{"compound": "β-Ga2O3", "space_group": "C2/m", "system": "C_i defect, spin magnetic moments of 1 and 0 μB in charge states +3 and +2, respectively, metastable in charge state +3", "method": "DFT (r2SCAN)", "remark": "one charge is never the lowest (negative U); one vibration describes it poorly; such values missed their lab check", "effective phonon energy ħΩ in charge state +3, along the +3/+2 configuration coordinate [meV]": 32, "Huang–Rhys factor on the q = +2 potential energy surface, starting from the q = +3 structure": 45, "effective phonon energy ħΩ in charge state +2, along the +3/+2 configuration coordinate [meV]": 44}
{"compound": "wurtzite GaN", "space_group": "P63mc", "system": "B on Ga's site, net spin 1 μB at charge +1 and 0 μB at charge 0", "method": "DD-r²SCAN", "remark": "such values missed their lab check", "effective phonon energy ħΩ in charge state +1, along the +1/0 configuration coordinate [meV]": 38, "relaxation energy in charge state 0, from the equilibrium geometry of charge state +1 [eV]": 1.32, "Huang–Rhys factor on the q = 0 potential energy surface, starting from the q = +1 structure": 23, "effective phonon energy ħΩ in charge state 0, along the +1/0 configuration coordinate [meV]": 54, "free-to-bound emission linewidth at 0 K (electron capture in charge state +1) [eV]": 0.37}
{"compound": "monoclinic HfO2", "space_group": "P2_1/c", "system": "Na_Hf defect, total magnetic moment 0 μB for q = -1 and 1 μB for q = -2", "method": "HISS", "remark": "one charge is never the lowest (negative U); one vibration describes it poorly; such values missed their lab check", "effective phonon energy ħΩ in charge state -1, along the -1/-2 configuration coordinate [meV]": 66, "Huang–Rhys factor on the q = -2 potential energy surface, starting from the q = -1 structure": 92, "effective phonon energy ħΩ in charge state -2, along the -1/-2 configuration coordinate [meV]": 53}
{"compound": "zinc-blende CSi", "system": "V_Si defect, total magnetic moment 1 μB for q = +1 and 0 μB for q = 0", "method": "HISS", "remark": "the same atoms are lower as another defect; may be a broken-symmetry spin state; the spin is unsure; such values missed their lab check", "effective phonon energy ħΩ in charge state +1, along the +1/0 configuration coordinate [meV]": 59, "relaxation energy in charge state 0, from the equilibrium geometry of charge state +1 [eV]": 0.39, "Huang–Rhys factor on the q = 0 potential energy surface, starting from the q = +1 structure": 5.6, "effective phonon energy ħΩ in charge state 0, along the +1/0 configuration coordinate [meV]": 62, "free-to-bound emission linewidth at 0 K (electron capture in charge state +1) [eV]": 0.41}
{"compound": "zinc-blende AsGa", "space_group": "F-43m", "system": "V_Ga defect, total magnetic moment 2 μB for q = -1 and 1 μB for q = -2", "method": "hybrid DFT (HSE06)", "remark": "such values missed their lab check", "effective phonon energy ħΩ in charge state -1, along the -1/-2 configuration coordinate [meV]": 10, "relaxation energy in charge state -2, from the equilibrium geometry of charge state -1 [eV]": 0.18, "Huang–Rhys factor on the q = -2 potential energy surface, starting from the q = -1 structure": 13, "effective phonon energy ħΩ in charge state -2, along the -1/-2 configuration coordinate [meV]": 13, "free-to-bound emission linewidth at 0 K (electron capture in charge state -1) [eV]": 0.12}
{"compound": "β-N4Si3", "system": "H_i-O_i associate, spin magnetic moments of 1 and 0 μB in charge states 0 and -1, respectively, metastable in charge state 0", "method": "DD-r²SCAN", "remark": "one charge is never the lowest (negative U); such values missed their lab check", "effective phonon energy ħΩ in charge state 0, along the 0/-1 configuration coordinate [meV]": 43, "relaxation energy in charge state -1, from the equilibrium geometry of charge state 0 [eV]": 1.47, "Huang–Rhys factor on the q = -1 potential energy surface, starting from the q = 0 structure": 31, "effective phonon energy ħΩ in charge state -1, along the 0/-1 configuration coordinate [meV]": 44, "free-to-bound emission linewidth at 0 K (electron capture in charge state 0) [eV]": 0.58}
{"compound": "alpha-quartz SiO2", "space_group": "P3221", "system": "S on O's site, net spin 0 μB at charge +2 and 1 μB at charge +1", "method": "DFT (r2SCAN)", "remark": "it has rearranged away from the named sites; the same atoms are lower as another defect; one vibration describes it poorly; one charge would lose its carrier to a band; such values missed their lab check", "effective phonon energy ħΩ in charge state +2, along the +2/+1 configuration coordinate [meV]": 34, "Huang–Rhys factor on the q = +1 potential energy surface, starting from the q = +2 structure": 190, "effective phonon energy ħΩ in charge state +1, along the +2/+1 configuration coordinate [meV]": 17, "free-to-bound emission linewidth at 0 K (electron capture in charge state +2) [eV]": 0.78}
{"compound": "HfZrO4", "space_group": "Pc", "system": "Mg on Hf's site, net spin 1 μB at charge +1 and 0 μB at charge 0, in a metastable form at charge 0", "method": "DD-r²SCAN", "remark": "the same atoms are lower as another defect; such values missed their lab check", "effective phonon energy ħΩ in charge state +1, along the +1/0 configuration coordinate [meV]": 34, "relaxation energy in charge state 0, from the equilibrium geometry of charge state +1 [eV]": 1.57, "Huang–Rhys factor on the q = 0 potential energy surface, starting from the q = +1 structure": 37, "effective phonon energy ħΩ in charge state 0, along the +1/0 configuration coordinate [meV]": 38, "free-to-bound emission linewidth at 0 K (electron capture in charge state +1) [eV]": 0.62}
{"compound": "zinc-blende InP", "system": "Si_P defect, total magnetic moment 1 μB for q = 0 and 0 μB for q = -1", "method": "HISS", "remark": "such values missed their lab check", "effective phonon energy ħΩ in charge state 0, along the 0/-1 configuration coordinate [meV]": 15, "relaxation energy in charge state -1, from the equilibrium geometry of charge state 0 [eV]": 0.30, "Huang–Rhys factor on the q = -1 potential energy surface, starting from the q = 0 structure": 14, "effective phonon energy ħΩ in charge state -1, along the 0/-1 configuration coordinate [meV]": 21, "free-to-bound emission linewidth at 0 K (electron capture in charge state 0) [eV]": 0.20}
{"compound": "bixbyite In2O3", "system": "Cr_In defect, 6-fold O-coordinated In site, mean distance 2.18 Å, total magnetic moment 2 μB for q = +1 and 3 μB for q = 0, metastable configuration for q = +1", "method": "DFT (r2SCAN)", "remark": "such values missed their lab check", "effective phonon energy ħΩ in charge state +1, along the +1/0 configuration coordinate [meV]": 49, "relaxation energy in charge state 0, from the equilibrium geometry of charge state +1 [eV]": 0.78, "Huang–Rhys factor on the q = 0 potential energy surface, starting from the q = +1 structure": 15, "effective phonon energy ħΩ in charge state 0, along the +1/0 configuration coordinate [meV]": 48}
{"compound": "sapphire (Al2O3)", "system": "O_i defect, total magnetic moment 2 μB for q = +2 and 1 μB for q = +1", "method": "hybrid DFT (HSE06)", "remark": "the same atoms are lower as another defect; the spin is unsure; such values missed their lab check", "effective phonon energy ħΩ in charge state +2, along the +2/+1 configuration coordinate [meV]": 48, "relaxation energy in charge state +1, from the equilibrium geometry of charge state +2 [eV]": 1.58, "Huang–Rhys factor on the q = +1 potential energy surface, starting from the q = +2 structure": 24, "effective phonon energy ħΩ in charge state +1, along the +2/+1 configuration coordinate [meV]": 58, "free-to-bound emission linewidth at 0 K (electron capture in charge state +2) [eV]": 0.73}
{"compound": "monoclinic O2Zr", "space_group": "P2_1/c", "system": "In_Zr defect, total magnetic moment 2 μB for q = +1 and 1 μB for q = 0", "method": "DD-r²SCAN", "remark": "the same atoms are lower as another defect; such values missed their lab check", "effective phonon energy ħΩ in charge state +1, along the +1/0 configuration coordinate [meV]": 33, "relaxation energy in charge state 0, from the equilibrium geometry of charge state +1 [eV]": 1.24, "Huang–Rhys factor on the q = 0 potential energy surface, starting from the q = +1 structure": 31, "effective phonon energy ħΩ in charge state 0, along the +1/0 configuration coordinate [meV]": 35, "free-to-bound emission linewidth at 0 K (electron capture in charge state +1) [eV]": 0.54}
{"compound": "monoclinic GaInO4Zn", "space_group": "P2/m", "system": "F_i defect, cation-ordered structure, total magnetic moment 3 μB for q = +2 and 2 μB for q = +1, metastable configuration at q = +1", "method": "DD-r²SCAN", "remark": "the same atoms are lower as another defect; such values missed their lab check", "effective phonon energy ħΩ in charge state +2, along the +2/+1 configuration coordinate [meV]": 24, "relaxation energy in charge state +1, from the equilibrium geometry of charge state +2 [eV]": 1.51, "Huang–Rhys factor on the q = +1 potential energy surface, starting from the q = +2 structure": 45, "effective phonon energy ħΩ in charge state +1, along the +2/+1 configuration coordinate [meV]": 30, "free-to-bound emission linewidth at 0 K (electron capture in charge state +2) [eV]": 0.53}
{"compound": "CuAu-I ordered In0.5Ga0.5As", "system": "V_Ga defect, total magnetic moment 1 μB for q = -2 and 0 μB for q = -3", "method": "DFT (r2SCAN)", "remark": "one charge would lose its carrier to a band; such values missed their lab check", "effective phonon energy ħΩ in charge state -2, along the -2/-3 configuration coordinate [meV]": 9, "relaxation energy in charge state -3, from the equilibrium geometry of charge state -2 [eV]": 0.11, "Huang–Rhys factor on the q = -3 potential energy surface, starting from the q = -2 structure": 8.7, "effective phonon energy ħΩ in charge state -3, along the -2/-3 configuration coordinate [meV]": 12}
{"compound": "tetragonal HfO4Si", "space_group": "I4_1/amd", "system": "Al_Si defect, total magnetic moment 1 μB for q = 0 and 0 μB for q = -1", "method": "hybrid DFT (HSE06)", "remark": "the same atoms are lower as another defect; such values missed their lab check", "effective phonon energy ħΩ in charge state 0, along the 0/-1 configuration coordinate [meV]": 28, "relaxation energy in charge state -1, from the equilibrium geometry of charge state 0 [eV]": 1.35, "Huang–Rhys factor on the q = -1 potential energy surface, starting from the q = 0 structure": 34, "effective phonon energy ħΩ in charge state -1, along the 0/-1 configuration coordinate [meV]": 34, "free-to-bound emission linewidth at 0 K (electron capture in charge state 0) [eV]": 0.60}
{"compound": "wurtzite ZnO", "space_group": "P63mc", "system": "Li on Zn's site, net spin 1 μB at charge 0 and 0 μB at charge -1", "method": "hybrid DFT (HSE06)", "remark": "this level is far from its measurements; such values missed their lab check", "effective phonon energy ħΩ in charge state 0, along the 0/-1 configuration coordinate [meV]": 20, "relaxation energy in charge state -1, from the equilibrium geometry of charge state 0 [eV]": 0.96, "Huang–Rhys factor on the q = -1 potential energy surface, starting from the q = 0 structure": 24, "effective phonon energy ħΩ in charge state -1, along the 0/-1 configuration coordinate [meV]": 35, "free-to-bound emission linewidth at 0 K (electron capture in charge state 0) [eV]": 0.49}
{"compound": "diamond-cubic Ge", "system": "C_Ge-H_i associate, spin magnetic moments of 1 and 0 μB in charge states 0 and -1, respectively, metastable in charge state 0", "method": "HISS", "remark": "it has rearranged away from the named sites; such values missed their lab check", "effective phonon energy ħΩ in charge state 0, along the 0/-1 configuration coordinate [meV]": 14, "relaxation energy in charge state -1, from the equilibrium geometry of charge state 0 [eV]": 0.39, "Huang–Rhys factor on the q = -1 potential energy surface, starting from the q = 0 structure": 25, "effective phonon energy ħΩ in charge state -1, along the 0/-1 configuration coordinate [meV]": 16, "free-to-bound emission linewidth at 0 K (electron capture in charge state 0) [eV]": 0.17}
{"compound": "A-La2O3", "system": "Al_La defect, total magnetic moment 1 μB for q = +1 and 0 μB for q = 0", "method": "DFT (r2SCAN)", "remark": "such values missed their lab check", "effective phonon energy ħΩ in charge state +1, along the +1/0 configuration coordinate [meV]": 17, "relaxation energy in charge state 0, from the equilibrium geometry of charge state +1 [eV]": 0.90, "Huang–Rhys factor on the q = 0 potential energy surface, starting from the q = +1 structure": 30, "effective phonon energy ħΩ in charge state 0, along the +1/0 configuration coordinate [meV]": 23, "free-to-bound emission linewidth at 0 K (electron capture in charge state +1) [eV]": 0.45}